First-principles data

SbOF⁻ formation by electron attachment to gas-phase SbOF2 with loss of a neutral fluorine atom by ωB97M-V//ωB97X-D3(BJ) (remark: not checked against measurements) -> thermochemical onset at 0 K 1.40 eV
gas-phase dissociative electron attachment e⁻ + InCl(NMe2) → In(NMe2)⁻ + Cl by ωB97M-V//ωB97X-D3(BJ) (remark: not checked against measurements) -> thermochemical onset at 0 K 2.35 eV